{"formula": "Tl2MnFCl3", "sg": "Immm", "xc": "DFT (PBEsol)", "remark": "not the ground state", "net magnetic moment μ [μB/atom]": 0.7}
{"formula": "cubic Ru3Si", "sg": "Fm-3m, No. 225", "xc": "r2SCAN+rVV10", "net magnetic moment μ [μB/atom]": 0.8}
{"formula": "triclinic C14H10Cl4FeO2S7", "sg": "P-1, No. 2", "xc": "TASK", "net magnetic moment μ [μB/atom]": 0.1}
{"formula": "Mn2FeNi2CoAl2", "sg": "P-4m2", "xc": "DFT (PBEsol)", "net magnetic moment μ [μB/atom]": 1.1}
{"formula": "SrCoPdO6", "sg": "P-31m", "case": "+2% uniaxial strain along [0001], other dimensions held", "xc": "HSE06 hybrid DFT", "remark": "doubtful", "net magnetic moment μ [μB/atom]": 0.1}
{"formula": "monoclinic C14H20CuF12N2O2", "sg": "P2/c, No. 13", "case": "P = 1.5 GPa", "xc": "LDA+U", "net magnetic moment μ [μB/atom]": 0.0}
{"formula": "cubic TiRhCoGa", "sg": "F-43m, No. 216", "xc": "WC", "remark": "not the ground state", "net magnetic moment μ [μB/atom]": 0.2}
{"formula": "monoclinic V3NiCo4Si4", "sg": "Pm, No. 6", "xc": "WC", "remark": "doubtful", "net magnetic moment μ [μB/atom]": 0.2}
{"formula": "trigonal BaMnOsO6", "sg": "P312, No. 149", "case": "++− spin pattern", "xc": "HSE06 hybrid DFT", "net magnetic moment μ [μB/atom]": 0.1}
{"formula": "tetragonal Hf2Ir2Co2ZnIn", "sg": "P-4m2, No. 115", "xc": "r2SCAN meta-GGA", "net magnetic moment μ [μB/atom]": 0.2}
{"formula": "triclinic C14H20MnN2S10", "sg": "P-1, No. 2", "xc": "rVV10", "net magnetic moment μ [μB/atom]": 0.1}
{"formula": "MoCo7", "sg": "P-6m2", "xc": "TM", "net magnetic moment μ [μB/atom]": 0.9}